Calculated properties

r2SCAN+U gives V<sub>3</sub>As<sub>4</sub>O<sub>15</sub> (P1, No. 1) a theoretical density of 3.77 g/cc and a formation energy with respect to competing phases of 43 meV atom⁻¹.
r2SCAN meta-GGA predicts that Na<sub>2</sub>SiO<sub>3</sub> (sodium metasilicate) (Cmc2<sub>1</sub>, No. 36) has a theoretical density of 2.65 g/cc, a formation energy with respect to competing phases of -52 meV atom⁻¹ and a cohesive energy of 5.11 eV atom⁻¹. In the lab, Na2SiO3 (Cmc21) shows a density of 2.614 g/cm³.
r2SCAN+U predicts that Hg<sub>2</sub>GeO<sub>4</sub> (Fddd, No. 70) has a theoretical density of 8.60 g/cc and a formation energy with respect to competing phases of 2 meV atom⁻¹.
r2SCAN meta-GGA gives double perovskite Ba2MgWO6 (Fm-3m) a theoretical density of 7.21 g/cc and a formation energy with respect to competing phases of -54 meV atom⁻¹.
DFT (PBE) gives Ti<sub>5</sub>Rh (C2/m, No. 12) a theoretical density of 5.80 g/cc, a formation energy with respect to competing phases of 15 meV atom⁻¹, a cohesive energy of 5.65 eV atom⁻¹ and a DOS(E<sub>F</sub>) of 1.36 per eV per atom.
DFT (PBE) predicts that SrAlGeH (P3m1) has a theoretical density of 3.98 g/cc, a formation energy with respect to competing phases of -55 meV atom⁻¹ and a cohesive energy of 3.27 eV atom⁻¹.
r2SCAN meta-GGA gives LaCdSbO (P4/nmm, No. 129) a theoretical density of 6.98 g/cc, a formation energy with respect to competing phases of -34 meV atom⁻¹ and a cohesive energy of 4.52 eV atom⁻¹.
r2SCAN meta-GGA predicts that CrFeAlB<sub>2</sub> (Cmcm, No. 63) has a theoretical density of 5.62 g/cc, a formation energy with respect to competing phases of 13 meV atom⁻¹, a cohesive energy of 5.16 eV atom⁻¹ and a DOS(E<sub>F</sub>) of 0.18 per eV per atom.
r2SCAN+rVV10 gives CrOF3 (P42/mnm) a theoretical density of 3.65 g/cc, a formation energy with respect to competing phases of 282 meV atom⁻¹, a cohesive energy of 4.09 eV atom⁻¹ and a DOS(E<sub>F</sub>) of 0.59 per eV per atom.
r2SCAN+D4 gives BiIrBr (P-3m1, No. 164) a theoretical density of 10.03 g/cc and a formation energy with respect to competing phases of 412 meV atom⁻¹.
r2SCAN+rVV10 gives Ag<sub>2</sub>TcBr<sub>6</sub> (R-3, No. 148) a theoretical density of 5.56 g/cc, a formation energy with respect to competing phases of -10 meV atom⁻¹ and a cohesive energy of 2.95 eV atom⁻¹.
r2SCAN meta-GGA predicts that ordered Zr<sub>1.5</sub>Ti<sub>0.5</sub>S<sub>3</sub> (C2/m, No. 12) has a theoretical density of 4.31 g/cc, a formation energy with respect to competing phases of 17 meV atom⁻¹, a cohesive energy of 5.74 eV atom⁻¹ and a DOS(E<sub>F</sub>) of 0.45 per eV per atom.
r2SCAN meta-GGA predicts that CsCr3Sb5 (Amm2) has a theoretical density of 5.71 g/cc, a formation energy with respect to competing phases of 104 meV atom⁻¹, a cohesive energy of 2.80 eV atom⁻¹ and a DOS(E<sub>F</sub>) of 0.60 per eV per atom.
r2SCAN meta-GGA predicts that EuZn (Pm-3m) has a theoretical density of 7.02 g/cc, a formation energy with respect to competing phases of -34 meV atom⁻¹, a cohesive energy of 2.12 eV atom⁻¹ and a DOS(E<sub>F</sub>) of 0.72 per eV per atom.
r2SCAN+rVV10 gives NiHf<sub>2</sub>Te<sub>4</sub> (Pm, No. 6) a theoretical density of 7.86 g/cc, a cohesive energy of 4.90 eV atom⁻¹ and a DOS(E<sub>F</sub>) of 0.065 per eV per atom.
r2SCAN meta-GGA predicts that Pr2Ti2O3Se2 (I4/mmm) has a theoretical density of 6.19 g/cc, a formation energy with respect to competing phases of 115 meV atom⁻¹ and a DOS(E<sub>F</sub>) of 0.18 per eV per atom.
DFT (PBE) predicts that LiTaIrAl (F-43m, No. 216) has a theoretical density of 11.56 g/cc, a formation energy with respect to competing phases of -109 meV atom⁻¹ and a cohesive energy of 5.80 eV atom⁻¹.
r2SCAN meta-GGA predicts that LiLa<sub>2</sub>NbO<sub>6</sub> (R-3, No. 148) has a theoretical density of 6.22 g/cc, a formation energy with respect to competing phases of 25 meV atom⁻¹ and a cohesive energy of 6.59 eV atom⁻¹.
DFT (PBE) gives ordered GdMg<sub>0.5</sub>Zn<sub>0.5</sub> (Fm-3m, No. 225) a theoretical density of 6.56 g/cc, a formation energy with respect to competing phases of 36 meV atom⁻¹, a cohesive energy of 2.69 eV atom⁻¹ and a DOS(E<sub>F</sub>) of 1.10 per eV per atom.
r2SCAN meta-GGA predicts that BaPb<sub>2</sub>WO<sub>6</sub> (P2<sub>1</sub>/m, No. 11) has a theoretical density of 6.95 g/cc, a formation energy with respect to competing phases of 87 meV atom⁻¹ and a cohesive energy of 5.41 eV atom⁻¹.
r2SCAN+U gives Co2FeCl7 (P1) a theoretical density of 3.02 g/cc and a formation energy with respect to competing phases of 37 meV atom⁻¹.
r2SCAN meta-GGA gives Na<sub>3</sub>TcO<sub>5</sub> (R-3m, No. 166) a theoretical density of 2.78 g/cc and a cohesive energy of 4.26 eV atom⁻¹.
r2SCAN meta-GGA gives Tc<sub>2</sub>FeSi (Fm-3m, No. 225) a theoretical density of 9.05 g/cc, a formation energy with respect to competing phases of -5 meV atom⁻¹, a cohesive energy of 5.79 eV atom⁻¹ and a DOS(E<sub>F</sub>) of 0.63 per eV per atom.
r2SCAN meta-GGA gives Mn3GeH (Pm-3m) a theoretical density of 6.96 g/cc, a formation energy with respect to competing phases of -13 meV atom⁻¹, a cohesive energy of 3.32 eV atom⁻¹ and a DOS(E<sub>F</sub>) of 0.36 per eV per atom.